Relaxed structures from a DFT study of these cases:
- the Ti-Cl pair (Ti on Ru's site and Cl off-centre on a vacant Ru site) in Ru (P63/mmc); 96-site supercell
- Ti on Ru's site in Ru (P63/mmc); 96-site supercell
- Cl off-centre on a vacant Ru site in Ru (P63/mmc); 96-site supercell

They can include metastable forms, forms that only their symmetry keeps from distorting, and reference structures, such as a clean host or a free molecule. Many lattices were held, and may come from another functional. Learned potentials proposed many of the starting structures, and made any amorphous part.

A supercell with Ti in place of Ru and Cl in place of Ru (1 Cl, 94 Ru and 1 Ti atoms), relaxed in r2SCAN:
96
Lattice="10.8325 0 0 -5.4162 9.3812 0 0 0 12.8055" pbc="T T T"
Ru 2.77 1.599 1.087
Ru 5.418 1.562 1.073
Ru 8.094 1.569 1.072
Ru -1.375 3.933 1.072
Ru 1.377 3.933 1.059
Ru 4.06 3.907 1.075
Ru 6.773 3.907 1.072
Ru -2.706 6.253 1.073
Ru -0.001 6.251 1.072
Ru 2.703 6.257 1.072
Ru 5.417 6.257 1.075
Ru -4.061 8.528 1.087
Ru -1.355 8.6 1.061
Ru 1.356 8.602 1.072
Ru 4.053 8.567 1.059
Ti -0.106 1.625 1.187
Ru 1.363 0.776 3.234
Ru 4.063 0.782 3.203
Ru 6.767 0.781 3.215
Ru 9.457 0.765 3.227
Ru 2.701 3.133 3.206
Ru 5.417 3.128 3.203
Ru 8.128 3.125 3.199
Ru 0.003 3.154 3.227
Ru -1.356 5.476 3.215
Ru 1.353 5.47 3.208
Ru 4.06 5.474 3.208
Ru 6.77 5.472 3.203
Ru -2.708 7.817 3.203
Ru -0.006 7.821 3.206
Ru 2.709 7.82 3.208
Ru 5.408 7.821 3.206
Ru -0.003 1.565 5.328
Ru 2.712 1.573 5.346
Ru 5.414 1.566 5.336
Ru 8.116 1.573 5.344
Ru -1.366 3.912 5.344
Ru 4.061 3.91 5.332
Ru 6.77 3.909 5.336
Ru -2.711 6.255 5.336
Ru 0 6.258 5.337
Ru 2.704 6.256 5.338
Ru 5.415 6.255 5.332
Ru -4.069 8.591 5.346
Ru 1.35 8.598 5.337
Ru 1.362 3.911 5.36
Ru -1.358 8.602 5.352
Ru 4.064 8.591 5.36
Ru 1.353 0.783 7.487
Ru 4.065 0.784 7.47
Ru 6.765 0.78 7.466
Ru 9.477 0.781 7.467
Ru 0 3.129 7.467
Ru 2.71 3.128 7.467
Ru 5.416 3.127 7.469
Ru 8.125 3.127 7.475
Ru -1.355 5.478 7.466
Ru 1.354 5.475 7.474
Ru 4.061 5.473 7.464
Ru 6.77 5.473 7.469
Ru -2.708 7.814 7.47
Ru -0.003 7.819 7.474
Ru 2.706 7.816 7.474
Ru 5.416 7.815 7.467
Ru -0.002 1.565 9.571
Ru 2.711 1.565 9.574
Ru 5.422 1.566 9.593
Ru 8.114 1.568 9.586
Ru -1.363 3.915 9.586
Ru 1.362 3.898 9.602
Ru 4.067 3.913 9.595
Ru 6.772 3.908 9.605
Ru -2.707 6.248 9.593
Ru 5.415 6.247 9.595
Ru 0.003 6.255 9.597
Ru 2.709 6.254 9.596
Ru -4.062 8.596 9.574
Ru -1.364 8.605 9.616
Ru 1.355 8.597 9.597
Ru 4.075 8.598 9.602
Ru 4.125 0.777 11.72
Ru 6.772 0.786 11.734
Ru 9.421 0.774 11.714
Ru 5.416 3.125 11.736
Ru 8.136 3.12 11.739
Ru -0.022 3.181 11.714
Ru 2.743 3.183 11.723
Ru -1.356 5.469 11.734
Ru 1.355 5.473 11.73
Ru 4.069 5.468 11.741
Ru 6.772 5.473 11.736
Ru -2.673 7.766 11.72
Ru 0.002 7.817 11.736
Ru 2.708 7.817 11.73
Ru 5.385 7.759 11.723
Cl 1.232 0.852 12.291

A supercell with Ti in place of Ru and Cl in place of Ru (1 Cl, 94 Ru and 1 Ti atoms), relaxed in r2SCAN:
96
Lattice="10.8325 0 0 -5.4162 9.3812 0 0 0 12.8055" pbc="T T T"
Ru 8.109 1.496 1.027
Ru 6.714 3.941 1.037
Ru -1.303 3.956 1.027
Ti 0.015 1.555 1.07
Ru 2.73 1.57 1.064
Ru 5.412 1.557 1.072
Ru 1.37 3.924 1.061
Ru 4.059 3.906 1.061
Ru -2.704 6.261 1.072
Ru 0.001 6.253 1.059
Ru 2.706 6.256 1.062
Ru 5.417 6.258 1.061
Ru -4.057 8.577 1.064
Ru -1.359 8.602 1.063
Ru 1.356 8.599 1.059
Ru 4.057 8.578 1.061
Cl 8.144 3.115 2.648
Ru 6.742 0.729 3.221
Ru 9.507 0.716 3.239
Ru 1.359 0.779 3.218
Ru 4.064 0.782 3.209
Ru 0.071 3.135 3.239
Ru 2.703 3.133 3.197
Ru 5.354 3.123 3.218
Ru -1.323 5.523 3.221
Ru 1.353 5.471 3.208
Ru 4.067 5.469 3.204
Ru 6.742 5.528 3.218
Ru -2.707 7.816 3.209
Ru 0.004 7.815 3.201
Ru 2.709 7.819 3.208
Ru 5.408 7.819 3.197
Ru -0.009 1.568 5.319
Ru 5.426 1.569 5.332
Ru 4.056 3.909 5.343
Ru -2.708 6.242 5.332
Ru 0.003 6.261 5.346
Ru 2.709 6.253 5.341
Ru 5.413 6.259 5.343
Ru -1.356 8.6 5.343
Ru 1.35 8.593 5.346
Ru 2.71 1.567 5.35
Ru 8.117 1.567 5.372
Ru -1.36 3.913 5.372
Ru 1.367 3.912 5.354
Ru 6.771 3.908 5.366
Ru -4.064 8.596 5.35
Ru 4.066 8.587 5.354
Ru 1.35 0.784 7.471
Ru 4.066 0.781 7.467
Ru 6.768 0.778 7.472
Ru 9.478 0.78 7.474
Ru 0.002 3.128 7.474
Ru 2.707 3.126 7.474
Ru 5.414 3.13 7.474
Ru 8.126 3.126 7.453
Ru -1.352 5.476 7.472
Ru 1.353 5.476 7.47
Ru 4.064 5.471 7.471
Ru 6.767 5.473 7.474
Ru -2.706 7.815 7.467
Ru -0.002 7.819 7.476
Ru 2.705 7.817 7.47
Ru 5.416 7.82 7.474
Ru -0.001 1.564 9.604
Ru 2.711 1.568 9.597
Ru 5.416 1.565 9.585
Ru 8.118 1.564 9.593
Ru -1.358 3.914 9.593
Ru 1.361 3.911 9.599
Ru 4.06 3.909 9.608
Ru 6.767 3.911 9.601
Ru -2.71 6.254 9.585
Ru -0.001 6.256 9.606
Ru 2.709 6.254 9.598
Ru 5.415 6.256 9.608
Ru -4.064 8.594 9.597
Ru -1.357 8.601 9.604
Ru 1.352 8.599 9.606
Ru 4.063 8.592 9.599
Ru 1.358 0.78 11.727
Ru 4.064 0.785 11.73
Ru 6.764 0.777 11.729
Ru 9.476 0.771 11.717
Ru 0.008 3.134 11.717
Ru 2.704 3.124 11.735
Ru 5.412 3.123 11.734
Ru 8.13 3.124 11.715
Ru -1.353 5.481 11.729
Ru 1.357 5.474 11.729
Ru 4.059 5.474 11.736
Ru 6.771 5.478 11.734
Ru -2.71 7.815 11.73
Ru -0.002 7.819 11.732
Ru 2.708 7.814 11.729
Ru 5.417 7.823 11.735

A supercell with Ti in place of Ru and Cl in place of Ru (1 Cl, 94 Ru and 1 Ti atoms), relaxed in r2SCAN:
96
Lattice="10.8325 0 0 -5.4162 9.3812 0 0 0 12.8055" pbc="T T T"
Ti 0 1.564 1.051
Ru 2.739 1.575 1.061
Ru 5.416 1.561 1.061
Ru 8.093 1.575 1.061
Ru -1.38 3.93 1.061
Ru 1.38 3.93 1.061
Ru 4.056 3.905 1.06
Ru 6.777 3.905 1.06
Ru -2.706 6.256 1.061
Ru 0 6.252 1.064
Ru 2.706 6.256 1.061
Ru 5.416 6.262 1.06
Ru -4.057 8.566 1.061
Ru -1.356 8.601 1.064
Ru 1.356 8.601 1.064
Ru 4.057 8.566 1.061
Ru 1.42 0.744 3.173
Ru 9.413 0.744 3.173
Ru 4.064 0.78 3.199
Ru 6.769 0.78 3.199
Ru 2.711 3.129 3.202
Ru 5.416 3.128 3.196
Ru 8.122 3.129 3.202
Ru 0 3.203 3.173
Ru -1.353 5.475 3.199
Ru 1.353 5.475 3.199
Ru 4.063 5.472 3.196
Ru 6.769 5.472 3.196
Ru -2.706 7.817 3.199
Ru 0 7.818 3.198
Ru 2.706 7.817 3.199
Ru 5.416 7.815 3.202
Cl 0 1.564 4.759
Ru 5.416 1.558 5.336
Ru 4.06 3.908 5.338
Ru 6.772 3.908 5.338
Ru 0 6.249 5.337
Ru -2.703 6.257 5.336
Ru 2.703 6.257 5.336
Ru 5.416 6.256 5.338
Ru -1.359 8.602 5.337
Ru 1.359 8.602 5.337
Ru 2.773 1.572 5.359
Ru 8.06 1.572 5.359
Ru -1.394 3.96 5.359
Ru 1.394 3.96 5.359
Ru -4.037 8.539 5.359
Ru 4.037 8.539 5.359
Ru 1.353 0.782 7.503
Ru 4.071 0.779 7.479
Ru 6.762 0.779 7.479
Ru 9.479 0.782 7.503
Ru 0 3.126 7.503
Ru 2.698 3.121 7.468
Ru 5.416 3.129 7.477
Ru 8.134 3.121 7.468
Ru -1.356 5.481 7.479
Ru 1.356 5.481 7.479
Ru 4.064 5.471 7.477
Ru 6.768 5.471 7.477
Ru -2.702 7.811 7.479
Ru 0 7.818 7.469
Ru 2.702 7.811 7.479
Ru 5.416 7.829 7.468
Ru 0 1.564 9.604
Ru 2.715 1.567 9.599
Ru 5.416 1.565 9.607
Ru 8.117 1.567 9.599
Ru -1.36 3.913 9.599
Ru 1.36 3.913 9.599
Ru 4.06 3.908 9.605
Ru 6.772 3.908 9.605
Ru -2.71 6.253 9.607
Ru 0 6.255 9.603
Ru 2.71 6.253 9.607
Ru 5.416 6.257 9.605
Ru -4.062 8.592 9.599
Ru -1.353 8.599 9.603
Ru 1.353 8.599 9.603
Ru 4.062 8.592 9.599
Ru 1.365 0.776 11.723
Ru 4.062 0.781 11.736
Ru 6.77 0.781 11.736
Ru 9.468 0.776 11.723
Ru 0 3.14 11.723
Ru 2.702 3.124 11.727
Ru 5.416 3.128 11.738
Ru 8.13 3.124 11.727
Ru -1.354 5.473 11.736
Ru 1.354 5.473 11.736
Ru 4.063 5.472 11.738
Ru 6.769 5.472 11.738
Ru -2.708 7.818 11.736
Ru 0 7.818 11.735
Ru 2.708 7.818 11.736
Ru 5.416 7.825 11.727

A supercell with Ti in place of Ru and Cl in place of Ru (1 Cl, 94 Ru and 1 Ti atoms), relaxed in r2SCAN:
96
Lattice="10.8325 0 0 -5.4162 9.3812 0 0 0 12.8055" pbc="T T T"
Ru 2.726 1.57 1.067
Ru 5.414 1.56 1.067
Ru 8.047 1.627 1.067
Ti 0.098 1.706 1.067
Ru -1.381 3.929 1.067
Ru 4.055 3.908 1.067
Ru 6.773 3.921 1.067
Ru 1.394 3.966 1.067
Ru 5.43 6.21 1.067
Ru -2.707 6.26 1.067
Ru 0.001 6.253 1.067
Ru 2.699 6.252 1.067
Ru -4.027 8.561 1.067
Ru -1.355 8.599 1.067
Ru 1.316 8.588 1.067
Cl 4.35 9.115 1.067
Ru 1.366 0.769 3.222
Ru 4.061 0.784 3.209
Ru 6.768 0.77 3.2
Ru 9.463 0.787 3.241
Ru 0.007 3.145 3.22
Ru 2.704 3.122 3.203
Ru 5.416 3.127 3.208
Ru 8.123 3.129 3.207
Ru -1.356 5.468 3.209
Ru 1.357 5.475 3.212
Ru 4.059 5.482 3.191
Ru 6.774 5.472 3.208
Ru -2.703 7.822 3.215
Ru -0.006 7.815 3.208
Ru 2.701 7.803 3.239
Ru 5.424 7.793 3.253
Ru 0.002 1.569 5.328
Ru 2.71 1.567 5.347
Ru 5.42 1.562 5.339
Ru 8.117 1.571 5.339
Ru -1.361 3.908 5.347
Ru 1.363 3.911 5.35
Ru 4.062 3.912 5.333
Ru 6.772 3.909 5.34
Ru -2.707 6.254 5.337
Ru 0 6.254 5.335
Ru 2.708 6.252 5.337
Ru 5.42 6.25 5.336
Ru -1.35 8.601 5.343
Ru 1.351 8.602 5.342
Ru 4.064 8.59 5.34
Ru -4.058 8.595 5.353
Ru 1.352 0.781 7.47
Ru 4.067 0.783 7.47
Ru 6.77 0.781 7.47
Ru 9.48 0.785 7.47
Ru 0.002 3.126 7.47
Ru 2.711 3.126 7.47
Ru 5.416 3.127 7.47
Ru 8.126 3.127 7.47
Ru -1.353 5.475 7.47
Ru 1.357 5.476 7.47
Ru 4.064 5.475 7.47
Ru 6.772 5.469 7.47
Ru -2.7 7.815 7.47
Ru 0.001 7.817 7.47
Ru 2.707 7.815 7.47
Ru 5.419 7.815 7.47
Ru 0.002 1.569 9.612
Ru 2.71 1.567 9.593
Ru 5.42 1.562 9.601
Ru 8.117 1.571 9.601
Ru -1.361 3.908 9.593
Ru 1.363 3.911 9.59
Ru 4.062 3.912 9.607
Ru 6.772 3.909 9.6
Ru -2.707 6.254 9.603
Ru 0 6.254 9.604
Ru 2.708 6.252 9.602
Ru 5.42 6.25 9.604
Ru -4.058 8.595 9.587
Ru -1.35 8.601 9.597
Ru 1.351 8.602 9.598
Ru 4.064 8.59 9.6
Ru 1.366 0.769 11.718
Ru 4.061 0.784 11.73
Ru 6.768 0.77 11.74
Ru 9.463 0.787 11.699
Ru 0.007 3.145 11.72
Ru 2.704 3.122 11.736
Ru 5.416 3.127 11.732
Ru 8.123 3.129 11.732
Ru -1.356 5.468 11.731
Ru 1.357 5.475 11.728
Ru 4.059 5.482 11.748
Ru 6.774 5.472 11.732
Ru -2.703 7.822 11.725
Ru -0.006 7.815 11.731
Ru 2.701 7.803 11.701
Ru 5.424 7.793 11.687
